Calculated properties

transition-state theory with Eckart tunneling on ωB97M-V//ωB97X-D3(BJ) run on the gas-phase protolysis MoF6 + CH3C(O)OH → Mo(CH3C(O)O)F5 + HF (remark: this method missed its lab check on rates) finished: log₁₀ reaction probability per collision (100 °C, high-pressure limit) = -10.1, log₁₀ reaction probability per collision (200 °C, high-pressure limit) = -9.0, log₁₀ reaction probability per collision (300 °C, high-pressure limit) = -8.3, log₁₀ reaction probability per collision (400 °C, high-pressure limit) = -7.8
RPBE-D3(0) on r2SCAN+rVV10 geometries run on one F atom on free-standing monolayer 1H-WS2 with two S vacancies, one in each face and as close as they can be (remark: r2SCAN+rVV10 missed the one such barrier measured; bonds of the sheet break open; only between two bound sites, not for getting free; partly strain, at r2SCAN+rVV10's lattice constant) finished: energy barrier from its landing spot through the sheet to the opposite side = 3.22 eV
TASK run on As replacing Al near the interface between an Al₂O₃ overlayer and cation-terminated In₀.₅Ga₀.₅As(001), 2.1 Å into the amorphous Al2O3 from interface 1, the upper cation-terminated (001) face of In0.5Ga0.5As against Al2O3, at a site bonded to 6 O (remark: one site in one model; includes a wider rearrangement of the stack; not converged with the cell's size; the same calculation in HSE06 missed its lab check) finished: effective correlation energy U_eff at charge state +1 = -2.04 eV
PBEsol on r2SCAN+rVV10 geometries run on a free-standing (100) film of 6 cation layers cut from polar orthorhombic (Pca21) HfO2, polar axis c, 1×2 cell, bare, doped with 1 Ta for Hf and 1 N for O per 51 Å² cell, dopants in the second cation layer (remark: not checked against measurements; the doped film is only metastable) finished: energy of solution with monoclinic TaON as reactant and monoclinic HfO₂ as product = 0.393 eV per Ta, vacuum-level offset of the doped film minus that of the undoped film (dopant-side face relative to the opposite face) = -0.12 eV
HSE06-D3(BJ)//r2SCAN+rVV10 run on GaF₃(011̄2) surface at a six-coordinate site, reaction Ga(hfac)3* → Ga vacancy + Ga(hfac)3(g) at a top Ga atom (originally bonded to 6 F), 2.01 nm^2 surface supercell (remark: not checked against measurements; a state may be metastable) finished: desorption energy of the volatile etch product = 1.90 eV
LDA run on Ruddlesden-Popper Ba5Zr4O13, stress-free, space group C2/c, the ideal Ruddlesden-Popper cell's axes a ≤ b (remark: this method missed its lab check; its symmetry isn't settled) finished: lattice parameter along the a axis = 4.150 Å, b-axis length = 4.150 Å, c-axis length = 38.015 Å, cell volume per formula unit = 327.35 Å3
harmonic transition-state theory on r2SCAN+rVV10//rev-vdW-DF2 run on loss of one O atom from adsorbed CH₃O to the Al/Ru-terminated RuAl(110) surface, leaving CH₃* and O* (remark: the same calculation in rev-vdW-DF2 missed its lab check on barriers; the slab's lower magnetic state isn't used) finished: 200 °C forward rate constant, log10(k/s⁻¹) = 1.5, 300 °C forward rate constant, log10(k/s⁻¹) = 3.4, 400 °C forward rate constant, log10(k/s⁻¹) = 4.7, log10(k_rev/s⁻¹) at 300 °C, per site at unit coverages = -4.8
DD-PBE0 on HSE06 geometries run on β-Ga2O3 in C2/m, Mo on Ga's site, charge +1, spin 1, on the Ga site with 6 O at a mean 2.00 Å, about C1 symmetry, nucleus: Ga with 6 O at 1.92 to 2.08 Å, 3.09 Å from the atom with the most spin (remark: the isotropic part lacks core polarization) finished: gallium-69 contact hyperfine constant = 72.7 MHz, b(⁶⁹Ga) (axial hf term, A∥ = a + 2b) = 1.63 MHz